Formula, System, Theory, Deformation energy of the surface [eV], Deformation energy of the adsorbate [eV], Interaction energy of the deformed adsorbate and surface [eV], Nonlocal dispersion term of the adsorption energy [eV], Zero-point energy change on adsorption [eV], Highest harmonic wavenumber of the adsorbate [cm-1]
SiH4 on Ge(100)-(2×1) bearing an OH–H pair on every dimer in the same-side (non-alternating) arrangement along the row, "non-dissociative adsorption, θ = 0.78 nm⁻²", r²SCAN+rVV10, 0.01, 0.01, -0.33, -0.17, 0.05, 2254
BCl3 adsorbed on the clean Al(111) surface, "non-dissociative adsorption, θ = 0.91 nm⁻²", r²SCAN+rVV10, 0.11, 2.20, -2.84, -0.31, -0.02, 735